Computed values

With the study of doping limits (r²SCAN+rVV10, against HSE06's band edges), we obtain for rhombohedral MoCa3O6 (R-3) a n-type doping limit below the conduction-band bottom of -0.50 eV and a p-type doping limit above the valence-band top of 1.47 eV.
With the study of doping limits (r²SCAN+rVV10, against HSE06's band edges), we obtain for tetragonal Rb2GeTe5 (I4/mcm) a n-type doping limit below the conduction-band bottom of 0.23 eV.
With the study of doping limits (r²SCAN, against HSE06's band edges), we obtain for monoclinic Mg2BN2Cl (C2/c) a n-type doping limit below the conduction-band bottom of -0.51 eV and a p-type doping limit above the valence-band top of 2.06 eV.
Calculations on tetragonal ordered Mg0.25Zn0.75Te (I-42m) with the study of doping limits (r²SCAN, against HSE06's band edges) yield a n-type doping limit below the conduction-band bottom of 0.33 eV and a p-type doping limit above the valence-band top of -0.27 eV.
Calculations on beta-TaON (P21/c) with the study of doping limits (r²SCAN+rVV10, against HSE06's band edges) yield a n-type doping limit below the conduction-band bottom of -0.35 eV and a p-type doping limit above the valence-band top of 1.99 eV.
Calculations on In10SnS14 (Pm) with the study of doping limits (r²SCAN, against HSE06's band edges) yield a n-type doping limit below the conduction-band bottom of 0.70 eV and a p-type doping limit above the valence-band top of 1.09 eV.
With the study of doping limits (r²SCAN, against HSE06's band edges), we obtain for Cs2NaGaP2 (Ibam) a n-type doping limit below the conduction-band bottom of 0.28 eV, a p-type doping limit above the valence-band top of 0.08 eV and a higher doping limit of 0.28 eV.
With the study of doping limits (r²SCAN, against HSE06's band edges), we obtain for kesterite ZnCu2SiTe4 a n-type doping limit below the conduction-band bottom of 0.82 eV and a p-type doping limit above the valence-band top of -0.07 eV.